Calculated properties

Compound & Symmetry & System & Theory & Remark & Result \\
\hline
rutile titanium(IV) oxide & - & Pt replacing Ti, charge +2, spin 1, about C1 symmetry, nucleus: O with 1 Pt at 1.91 Å and 2 Ti at 2.14 to 2.16 Å, with the most spin, mean of 2 alike & r²SCAN on HSE06 geometries & - & ¹⁷O quadrupolar coupling constant C$_Q$ 6.84 MHz; spin density integrated over the atom's Voronoi cell 0.456 electrons \\
Al(CH$_3$)$_3$* dissociation to Al(CH$_3$)$_2$* and CH$_3$* on the Al-terminated RuAl(100) surface at a precoverage of 14.9 F nm⁻² & - & lateral cell area: 1.07 nm² & RPBE//rev-vdW-DF2 & the surface itself rearranges & activation energy from the adsorbed reactant 0.94 eV; reverse reaction barrier with respect to separately adsorbed products 1.15 eV \\
amorphous In-Ga-Zn-O (In:Ga:Zn = 4:2:3) & - & Zn atom (neighbours O at 1.88, 2.12 and 2.12 Å; H at 1.57 Å; nearest metal In at 2.83 Å; 1.57 Å from the defect) at an O vacancy holding one H (charge 0; as H on metal; the missing O was bonded to 3 In and 1 Zn; nearest metals In at 1.9 Å, In at 2.4 Å, Zn at 2.5 Å, In at 2.6 Å and Zn at 3.6 Å) & HSE06 on r²SCAN geometries & a learned potential made the glass; it may ionize in a larger cell; this form is never the stable one in HSE06 & local s spin magnetization inside the PAW sphere 0.011 electrons; n$_p$↑ − n$_p$↓ within the atomic PAW sphere 0.008 electrons; atomic d spin population ρ$_d$ within the PAW radius 0.006 electrons \\
(110) surface of silicon with one F atop every top-layer Si atom & - & etch step (*Si)(*SiF)SiF2 + Cl(g) → (*Si)SiClF2 + *SiF• (Cl• breaking the Si-Si chain bond; once the site has reacted with 1 F2), A = 1.25 nm² per surface cell & HSE06-D3(BJ)//r²SCAN+rVV10 & not checked against measurements; without the halogen atom's spin-orbit coupling & E(product) − E(separated reactants) -1.79 eV \\
TiSi$_2$ (titanium disilicide) & Fddd & Sc replacing Si & RPBE on r²SCAN geometries & not checked against measurements & heat of solution of scandium (references: bulk Sc and bulk Si) 1.14 eV \\
(2×1)-reconstructed Ge(100) surface with each dimer atom capped by a single F & - & etch step (*Ge)2(*GeF)GeF + Br2(g) → (*Ge)2GeBrF + *GeBrF (Br2 breaking the Ge-Ge dimer bond), 1.28 nm² slab model & r²SCAN+rVV10 & a state is metallic, and so sensitive to the k-mesh; its electronic state is in doubt & dipole change Δμ per cell along the outward surface normal (TS minus starting surface) 0.22 e Å \\
gaseous CuCl(C2Me2) & - & name: (2-butyne)chlorocopper & G0W0@ωB97X-D3(BJ)//ωB97X-D3(BJ) & not checked against measurements & IE of occupied level 13, numbered from the top with degenerate levels merged 16.2 eV; IE of occupied level 14, numbered from the top with degenerate levels merged 17.4 eV; IE of occupied level 15, numbered from the top with degenerate levels merged 22.7 eV; IE of occupied level 16, numbered from the top with degenerate levels merged 23.3 eV; IE of occupied level 17, numbered from the top with degenerate levels merged 25.0 eV; IE of occupied level 18, numbered from the top with degenerate levels merged 26.5 eV \\
a-GaZnO (Ga:Zn = 5:1) & - & O atom (bonded to 3 Ga; 3.90 Å from the defect) at an O vacancy holding two H (charge +2; as one H on metal and a hydroxyl; the missing O was bonded to 2 Ga and 1 Zn; nearest metals Ga at 1.8 Å, Ga at 2.1 Å, Zn at 2.5 Å, Ga at 2.9 Å and Ga at 3.1 Å) & LAK on r²SCAN geometries & such values missed their lab check; a learned potential made the glass & C_Q(¹⁷O) 5.44 MHz \\